Computed values

crystal; symmetry; system; theory; remark; result
Ag3O4Sb; P-43n; -; SevenNet-0 (machine-learned potential); -; average volume per atom 15.9 Å3/atom
In2GaAs3; -; (11-20) film, about 11 Å thick ({110} on the underlying cubic axes); optB86b-vdW; -; conduction band minimum below the vacuum level 4.42 eV
rock-salt InN; Fm-3m; -; DFT (PBE); doubtful; DOS near E_F (about ±0.2 eV) 0.027 states/eV per atom
Ge (germanium); -; -; r2SCAN meta-GGA; -; highest Γ-point phonon frequency of the simulation cell 300.5 cm^-1
C15 V2Zr; Fd-3m; Cr_V, on 1 of 16 sublattice sites; PET-OMat-S (machine-learned potential); -; energy of substitution -0.20 eV
Ga3InS3Te; P3m1; -; r2SCANh+D4; -; calculated bandgap energy 1.14 eV
IrNiSi2; Pmn21; (100)-oriented surface, t_film = 5.2 Å; DFT (PBE); -; electron work function 4.80 eV
ThGe2; I41/amd; (110) surface, 4.3 Å film; PET-MAD-S 1.6 (machine-learned potential); -; surface energy σ 0.93 J/m²
NbS7SeVW2; Pm; -; PBE+D3(BJ); -; E_form -0.96 eV per atom
AlGa4P5; -; (100) film, approx. thickness: 9 Å, orientation: {310} (parent cubic basis), substitution: B for outermost Ga; PBE0@PBE; -; conduction band minimum below the vacuum level 4.06 eV
SnSi2; Imm2; (010) surface, 18.4 Å film, hydrogen-capped; r2SCAN meta-GGA; doubtful: it includes the strain energy of another functional's geometry; E_surf with the bulk solid and H2 molecules as reference states 0.313 J/m²
SSb4SeTe4; Pm; sheet, 1-layer; HSE06 hybrid DFT; -; calculated minimum direct band gap 1.248 eV